Simulation summary

Calculations on LaPd2Ge3 [I4/mmm] with r2SCAN yield an average QTAIM charge of La of 1.58 e, an average QTAIM charge of Pd of -0.71 e and an average QTAIM charge of Ge of -0.05 e. With r2SCAN, we obtain for TmCuAs2 [P4/nmm] a copper electric field gradient (Vzz) of 1.00 ×10²¹ V/m², an asymmetry parameter η of the Cu EFG tensor of 0.00, an unsigned quadrupole coupling constant (QCC) of Cu of 5.33 MHz and a highest pure quadrupole resonance frequency of copper of 2.66 MHz.